HfZrSbAs (P-3m1); GGA-PBEsol; DOS within ~0.4 eV of E_F: 0.282 states/eV per atom; highest Gamma-point phonon wavenumber of the calculated cell: 267.9 cm⁻¹; configurational energy (P6̄m2 ordering taken as zero): 1.261 meV atom⁻¹
AlMg₂SrGe (No. 107), in the SrMg₂SnGe lattice; r²SCAN (remark: doubtful: the average over energy may be far from the value at the Fermi level itself, and can even change the other way); DOS within ~0.4 eV of E_F: 0.296 states/eV per atom